Simulation summary

tetragonal scandium nitride Sc15N17(111) slab (P4/mmm, #123); r2SCAN+rVV10; surface energy σ 1.48 J/m^2
monoclinic KSbS2 (P21/c, #14); PBEsol; formation enthalpy -0.71 eV/atom
cubic Cs4Li4CrMo3O16 (P-43m, #215); r2SCAN+rVV10; calculated density 3.36 g/cm3; energy above the lowest-energy combination of other phases 15 meV atom⁻¹; energy of cohesion 5.04 eV/atom
orthorhombic Ta-Ru-Hg compound Ta11Ru6Hg2 (Cmmm, #65); r2SCAN; calculated density 15.32 g/cm3; energy above the lowest-energy combination of other phases 49 meV atom⁻¹; energy of cohesion 6.88 eV/atom; density of states at the Fermi energy 0.34 per eV per atom
Mg2Ga2Se5 (P-3m1); DD-r2SCANH with spin-orbit coupling; calculated electronic band gap 1.68 eV
tetragonal titanium osmium aluminum antimonide Ti2Os4AlSb (P4/mmm, #123); HSE06; calculated minimum direct band gap 0.71 eV; calculated E_g (with SOC) 0.66 eV
rhombohedral Sc2CBi (R-3m, #166); r2SCAN; calculated electronic band gap 0.00 eV
monoclinic HgCdGeS4 (Pc, #7); HSE06+D3; calculated electronic band gap 2.44 eV
Cu2C3Se2 (P21/m), (001) surface; r2SCAN; surface energy σ 0.04 J/m^2
orthorhombic lanthanum copper magnesium sulfide LaCuMgS3 (Cmcm, #63); r2SCAN; net spin moment 0.00 μ_B/atom
triclinic Mn2InSbO6 (P-1, #2); r2SCAN+U; net spin moment 0.00 μ_B/atom
rhombohedral Cu6Te3S (R3c, #161); r2SCAN+rVV10; net spin moment 0.00 μ_B/atom